Computed values

## bare MgO(100), surface O atom (bonded to 4 Mg, and to Zr of the adsorbate; 0.6 Å above the adsorbate-free surface's top heavy atom) beside intact adsorbed ZrCp(NMe2)3, coverage 0.71 per nm²
r²SCAN+rVV10 results
remark: a bond of the surface opens
minimum O–Mg bond length: 2.17 Å
maximum bond distance r_max(O–Mg): 2.26 Å
length of the O-Zr bond to the adsorbed species: 2.27 Å